compound & case & theory & Bader charge of O (one atom 0.7 Å from the defect's centre) [e] & Bader charge of O (one atom 2.4 Å from the defect's centre) [e] & Bader charge of O (mean over 2 atoms 2.5 Å from the defect's centre) [e] & Bader charge of Hf (one atom 2.8 Å from the defect's centre) [e] & Bader charge of O (one atom 2.8 Å from the defect's centre) [e] & Bader charge of O (one atom 2.9 Å from the defect's centre) [e] \\
\hline
monoclinic HfO$_2$ & defect pair of Nb incorporated on the Hf sublattice and La incorporated on the Hf sublattice, defect charge of 0 & r²SCAN & -1.19 & -1.31 & -1.29 & 2.65 & -1.34 & -1.23 \\